| formula | symmetry | theory | calculated band gap [eV] |
|---|---|---|---|
| NaSr3BiO6 | R-3c | HSE | 3.5 |
| TlAuPuSe3 | Cmcm | HSE | 0.2 |
| Sr2LuSbO6 | R-3 | r²SCAN | 4.4 |
| SrTiAsF | P4/nmm | r²SCAN | 0.0 |
| Pd5AgAs2 | Immm | r²SCAN | 0.0 |
| Ta3S4 | P63/m | HSE | 0.0 |
| Zr2Mn2In | Cmmm | r²SCAN | 0.0 |
| Au3Sb | Cmcm | r²SCAN | 0.0 |
| TaMnIrGa | F-43m | r²SCAN | 0.3 |
| Ba3V2S7 | P63 | HSE | 1.7 |
| Rb2SbCl3F2 | P-1 | r2SCAN+rVV10 | 3.2 |
| NpOBr | R-3m | HSE | 2.2 |